Simulation summary

amorphous SiO₂ surface bearing 4.1 OH groups per nm², bis(tert-butylimido)bis(dimethylamido)molybdenum adsorbed on a full inhibitor layer of (dimethylamino)trimethylsilane (bound by SiMe3(NMe2) + H* → SiC3H9* + C2H7N; 2.8 per nm²), 1.45 nm² of surface per supercell; rev-vdW-DF2//r²SCAN+rVV10 (remark: not checked against measurements; one patch of a glass that a learned potential made; the slab has a lower form); molecular E_ads, negative for exothermic adsorption -0.54 eV